Compound, Symmetry, System, Method, Surface energy σ [J m-2]
CaAgSb, "Pnma, No. 62", (013) facet, r2SCAN+rVV10, 0.86
P4O7Se, P21/c, (011) surface, r2SCAN+rVV10, 0.15
CNS₂F₅, "P-1, No. 2", (110) facet, r2SCAN+rVV10, 0.13
YAu3Ga2, Pnma, (110) surface, r2SCAN, 0.93
NaGaTe₂, "I4/mcm, No. 140", (301) facet, r2SCAN+rVV10, 0.37
TcRu, "P-6m2, No. 187", (10-10) facet, r2SCAN, 2.96
ordered InAs₀.₅P₀.₅, "P-4m2, No. 115", (001) facet, r2SCAN+rVV10, 0.97
CuSbAs2, I-42d, (111) surface, r2SCAN+rVV10, 0.64
AgCd₂InS₄, "Cm, No. 8", (11-1) facet, r2SCAN+rVV10, 0.51
Li₃Cu₁₃, "Amm2, No. 38", (001) facet, r2SCAN, 1.38
Hg₂CdSe₂S, "Cmc2₁, No. 36", (310) facet, r2SCAN+rVV10, 0.33
Mg₂Si₂As₃P, "C2, No. 5", (210) facet, r2SCAN, 0.79
Mn4Al11, P-1, (001) surface, r2SCAN, 1.36
Ti₆Fe₇Al₁₆, "Fm-3m, No. 225", (210) facet, r2SCAN, 2.02
Ba3CaO4, Amm2, (031) surface, r2SCAN, 0.54
PbSiF6, R-3m, (11-20) surface, r2SCAN, 0.27